DFT results

crystal; system; theory; remark; result
Si dangling bond (backed by one Ge, one O and one Si) with added SH near the interface of HfO2/SiO2 on Si0.75Ge0.25(001) strained to Si; depth 0.6 Å in Si0.75Ge0.25 from interface 1, upper Si0.75Ge0.25(001)/SiO2 interface; HISS; "one site in one model; the site was built around H, so may be tight; a lower structure may be missing; not checked against measurements"; "passivation reaction energy (negative if exothermic) exchanging atoms with orthorhombic S8 and H2 molecules (Fermi level at mid-gap of Si0.75Ge0.25) -1.56 eV; passivation reaction energy (negative if exothermic) from H2S, releasing 1/2 H2 (Fermi level at mid-gap of Si0.75Ge0.25) -1.06 eV"
an O vacancy with added SH near the interface of amorphous HfO2 on amorphous In2O3; 0.6 Å into the amorphous In2O3 from interface 1; HSE; "one site in one model; a lower structure may be missing; the passivant doesn't stay bonded at the defect; includes a wider rearrangement of the stack; not checked against measurements"; "passivation reaction energy (negative if exothermic) exchanging atoms with orthorhombic S8 and H2 molecules (Fermi level at mid-gap of amorphous In2O3) -1.52 eV; passivation reaction energy with H2S as source and 1/2 H2 as by-product, EF at mid-gap of amorphous In2O3 (negative if exothermic) -1.10 eV"
Si dangling bond (backed by three O) with added SH near the interface of SiO2 on Si(001); within non-crystalline SiO2, 3.1 Å from interface no. 1; r²SCAN; "one site in one model; the site was built around H, so may be tight; a lower structure may be missing; not checked against measurements"; "passivation reaction energy (negative if exothermic) exchanging atoms with orthorhombic S8 and H2 molecules (Fermi level at mid-gap of Si) -2.75 eV; energy of the passivation reaction consuming H2S and liberating 1/2 H2, for a Fermi level in the middle of the Si gap (negative values exothermic) -2.47 eV"